MoSi4C5 [P3m1], neutral Si vacancy (site 1 of 4), 40-atom cell / DFT-LDA (remark: doubtful: the average over energy may be far from the value at the Fermi level itself, and can even change the other way) / density of states N(E) averaged over approximately E_F ± 0.4 eV: 0.212 states/eV per atom
WMoAl10 [P312] / r²SCAN / density of states N(E) averaged over approximately E_F ± 0.4 eV: 0.185 states/eV per atom
hexagonal NbWSe4 [P-6m2, No. 187] / optB88-vdW / density of states N(E) averaged over approximately E_F ± 0.4 eV: 0.410 states/eV per atom
tetragonal Hf3CN2 [I4/mmm, No. 139], neutral vacant Hf site (next to 4 C and 2 N), simulation box of 30 atoms / GGA-PBE / density of states N(E) averaged over approximately E_F ± 0.4 eV: 0.228 states/eV per atom
monoclinic ordered W0.5Mo0.5Te2 [P21/m, No. 11], neutral vacant Te site (site 2 of 4), simulation box of 24 atoms / PBE+D3(BJ) / density of states N(E) averaged over approximately E_F ± 0.4 eV: 0.390 states/eV per atom
monoclinic W3Zr2Si4 [C2/m, No. 12] / r²SCAN / density of states N(E) averaged over approximately E_F ± 0.4 eV: 0.482 states/eV per atom
tetragonal molybdenum monoboride(110) slab, d_slab = 6.6 Å / GGA-PBE / density of states N(E) averaged over approximately E_F ± 0.4 eV: 0.499 states/eV per atom
Hf2Zr2CN3 [P-6m2], neutral N-on-C antisite, 32-atom cell / RPBE / density of states N(E) averaged over approximately E_F ± 0.4 eV: 0.271 states/eV per atom
rhombohedral ZrNbC2 [R-3m, No. 166], neutral vacant Nb site, simulation box of 28 atoms / RPBE / density of states N(E) averaged over approximately E_F ± 0.4 eV: 0.274 states/eV per atom
trigonal InAl5As6 [P-3m1, No. 164], Pb dopant on an Al site (site 2 of 3), 5% Pb doping / r²SCAN / density of states N(E) averaged over approximately E_F ± 0.4 eV: 0.234 states/eV per atom
tr6-calcium disilicide, As dopant on a Si site (site 1 of 2), substitution level 1/16 / GGA-PBEsol / density of states N(E) averaged over approximately E_F ± 0.4 eV: 0.226 states/eV per atom
monoclinic ordered BeHf0.25Ti0.75Si [P2/m, No. 10], neutral vacant Ti site (site 3 of 3), simulation box of 24 atoms / GGA-PBEsol / density of states N(E) averaged over approximately E_F ± 0.4 eV: 0.361 states/eV per atom
trigonal TiSnSe4 [P-3m1, No. 164] / r2SCAN+rVV10 / density of states N(E) averaged over approximately E_F ± 0.4 eV: 0.163 states/eV per atom
trigonal Sn6C5Ge [P3m1, No. 156], Al dopant on a Sn site (site 2 of 6), substitution level 1/18 / GGA-PBEsol / density of states N(E) averaged over approximately E_F ± 0.4 eV: 0.111 states/eV per atom
HfSeTe, Cl dopant on a Te site in a sheet, 14.3% Cl doping / GGA-PBE (remark: doubtful) / density of states N(E) averaged over approximately E_F ± 0.4 eV: 0.226 states/eV per atom
rhombohedral ordered Hf0.2Zr0.8N [R-3m, No. 166], B dopant on a N site (site 3 of 3), 5% B doping / GGA-PBEsol / density of states N(E) averaged over approximately E_F ± 0.4 eV: 0.308 states/eV per atom
monoclinic molybdenum ditelluride [P21/m, No. 11], In dopant on a Mo site (site 1 of 2), 12.5% In doping / rev-vdW-DF2 / density of states N(E) averaged over approximately E_F ± 0.4 eV: 0.439 states/eV per atom
rhombohedral Zr3C2(0001) slab [R-3c, No. 167], d_slab = 8.0 Å / GGA-PBEsol / density of states N(E) averaged over approximately E_F ± 0.4 eV: 0.870 states/eV per atom
Ti3Ta3Ru4Cu2 [P-3m1], Sc substituting for Ti (14-fold site), 8.33% Sc / GGA-PBE / density of states N(E) averaged over approximately E_F ± 0.4 eV: 0.609 states/eV per atom
monoclinic CuAl3 [C2/m, No. 12], Ge dopant on an Al site (next to 9 Al and 3 Cu), substitution level 1/27 / GGA-PBEsol / density of states N(E) averaged over approximately E_F ± 0.4 eV: 0.354 states/eV per atom
TaW3Si8 [P4/mmm], Mo substituting for W (site 2 of 2), 1 in 6 / optB88-vdW / density of states N(E) averaged over approximately E_F ± 0.4 eV: 0.225 states/eV per atom
cubic In4As3N [Pm-3m, No. 221] / GGA-PBEsol (remark: doubtful) / density of states N(E) averaged over approximately E_F ± 0.4 eV: 0.478 states/eV per atom
hexagonal ordered Rb0.5K0.5Sr3 [P-6m2, No. 187] / DFT-LDA / density of states N(E) averaged over approximately E_F ± 0.4 eV: 0.874 states/eV per atom
CaMgCuS3 [P-62m] / GGA-PBE (remark: doubtful) / density of states N(E) averaged over approximately E_F ± 0.4 eV: 0.511 states/eV per atom
rhombohedral MoSi7C8 [R3m, No. 160], N dopant on a C site (site 5 of 8), 4.17% N doping / r²SCAN / density of states N(E) averaged over approximately E_F ± 0.4 eV: 0.149 states/eV per atom
rhombohedral Mo3IrO8 [R-3, No. 148], neutral vacant Mo site, simulation box of 24 atoms / GGA-PBE / density of states N(E) averaged over approximately E_F ± 0.4 eV: 0.416 states/eV per atom / spin polarization near E_F: 24.20 % / total spin magnetic moment of the cell: 2.741 Bohr magnetons / maximum local spin moment: 0.651 Bohr magnetons
Fe6GaBi [P-6m2] / GGA-PBE / density of states N(E) averaged over approximately E_F ± 0.4 eV: 0.665 states/eV per atom / spin polarization near E_F: -14.21 % / maximum local spin moment: 2.377 Bohr magnetons
orthorhombic ordered Hf0.75Ti0.25N [Pmmm, No. 47], W dopant on a Hf site (site 1 of 2), substitution level 1/12 / optB88-vdW / density of states N(E) averaged over approximately E_F ± 0.4 eV: 0.344 states/eV per atom
ilmenite TiFeO3 [R-3], Mn substituting for Ti, 12.5% Mn / GGA-PBEsol / density of states N(E) averaged over approximately E_F ± 0.4 eV: 0.398 states/eV per atom / spin polarization near E_F: -97.53 % / total spin magnetic moment of the cell: 35 Bohr magnetons / maximum local spin moment: 3.593 Bohr magnetons
rock-salt lanthanum antimonide / DFT-LDA / density of states N(E) averaged over approximately E_F ± 0.4 eV: 0.172 states/eV per atom
WReO6 [P4/mbm] / GGA-PBEsol / density of states N(E) averaged over approximately E_F ± 0.4 eV: 0.162 states/eV per atom
rhombohedral PbSiGe2 [R3m, No. 160] / GGA-PBE / density of states N(E) averaged over approximately E_F ± 0.4 eV: 0.180 states/eV per atom